DFT results

K2PbRh2O6 (C2/m, #12)
functional: r²SCAN
bulk elastic modulus: 87 GPa

Pd13Sn2 (P-1)
functional: r²SCAN
plasma energy: 3.94 eV
vF,rms: 3.48 ×10⁵ m/s
ρλ: 13.0 ×10⁻¹⁶ Ω m²
minimum unscreened plasma frequency: 3.64 eV
plasma frequency along the direction where it is highest: 4.44 eV
ρ × λ (best axis): 10.3 ×10⁻¹⁶ Ω m²